{"formula": "CuAl5", "sg": "P-62m", "xc": "MS1", "volume [A^3/atom]": 15.5}
{"formula": "LaAg2Zn", "sg": "No. 166", "xc": "r²SCAN", "calculated energy gap [eV]": 0.00}
{"formula": "Y2RuNiZn", "sg": "No. 44", "xc": "r²SCAN", "volume [A^3/atom]": 19.1}
{"formula": "FrRb2TaO4", "sg": "No. 121", "case": "(001) biaxial strain, ε = -2%", "xc": "r²SCAN", "remark": "without LO-TO splitting", "top zone-centre optical mode [cm^-1]": 835}
{"formula": "Rb2HfCl4Br2", "sg": "No. 87", "xc": "AM05", "remark": "doubtful: it includes the strain energy of another functional's geometry", "formation energy per atom [eV atom⁻¹]": -1.87}
{"formula": "GaGe2Sb", "sg": "No. 122", "xc": "N12", "volume [A^3/atom]": 26.0}
{"formula": "KBTiO4", "sg": "No. 82", "xc": "r²SCAN", "formation energy per atom [eV atom⁻¹]": -2.85}
{"formula": "Y2Pt3CuAl2", "sg": "No. 156", "xc": "r²SCAN", "formation energy per atom [eV atom⁻¹]": -1.09}
{"formula": "YTeF", "sg": "P-6m2", "xc": "GGA-PBEsol", "volume [A^3/atom]": 20.3}
{"formula": "In4PAsSb2", "sg": "Amm2", "xc": "HSE", "transverse wave speed cT in a polycrystalline solid [km/s]": 2.235, "Debye temperature from elastic constants [K]": 236.2}
{"formula": "Rb2CuAuO4", "sg": "No. 38", "xc": "mTASK", "calculated lowest direct band-gap energy E_dir [eV]": 1.710}
{"formula": "Pb4Bi", "sg": "No. 164", "xc": "PET-OMat-S (machine-learned potential)", "lowest zone-center optical phonon frequency (negative if imaginary) [cm^-1]": 16.11}
{"formula": "AgSb2Sn", "sg": "No. 99", "xc": "HSE", "density of states within about 0.2 eV of the Fermi energy [states/eV per atom]": 0.463, "mean Fermi velocity ⟨vF⟩ [10⁵ m/s]": 10.15}
{"formula": "Z phase (TaCrN)", "xc": "SCAN", "volume [A^3/atom]": 10.9}
{"formula": "PbCd3S4", "sg": "No. 8", "xc": "DFT-LDA", "effective mass of electrons [mₑ]": 0.36}
{"formula": "zinc-blende ZnTe", "case": "under +1.5% shear between [110] and [001]", "xc": "GGA-PBEsol", "ΔE vs. the undeformed cell [meV atom⁻¹]": 0.626, "shear stress [GPa]": 0.486}
{"formula": "GaBP2", "sg": "No. 115", "case": "ε_[100] = -0.8%, uniaxial", "xc": "PET-OMat-S (machine-learned potential)", "volume [A^3/atom]": 15.8}
{"formula": "CsSbCl6", "sg": "No. 148", "case": "(0001) biaxial strain, ε = -2.4%", "xc": "r²SCAN", "remark": "without LO-TO splitting", "top zone-centre optical mode [cm^-1]": 327}
{"formula": "WCo3Al2", "sg": "P4/mmm", "case": "-1.5% biaxial strain in the (001) plane", "xc": "PET-OMat-S (machine-learned potential)", "remark": "without LO-TO splitting", "top zone-centre optical mode [cm^-1]": 378}
{"formula": "Hf5Cd", "sg": "P4/mmm", "xc": "GGA-PBEsol", "second-order elastic constant C33 [GPa]": 141.7, "second-order elastic constant C44 [GPa]": 69.61, "ν (Hill average)": 0.304, "vL (polycrystal) [km/s]": 3.578, "transverse wave speed cT in a polycrystalline solid [km/s]": 1.897, "Debye temperature from elastic constants [K]": 227.9}
{"formula": "CoMn3B2", "sg": "No. 42", "xc": "r2SCAN+rVV10", "formation energy per atom [eV atom⁻¹]": -0.29}
{"formula": "Mg2Zn3Al", "sg": "No. 166", "case": "(0001) biaxial strain, ε = -0.8%", "xc": "HSE", "calculated energy gap [eV]": 0.00}
{"formula": "CuAl2-type Fe2B", "case": "at a pressure of 8 GPa", "xc": "PET-OMat-S (machine-learned potential)", "remark": "without LO-TO splitting", "top zone-centre optical mode [cm^-1]": 574}
{"formula": "Mn4Rh4BiSb3", "sg": "No. 215", "xc": "SevenNet-l3i5 (machine-learned potential)", "formation energy per atom [eV atom⁻¹]": -0.24}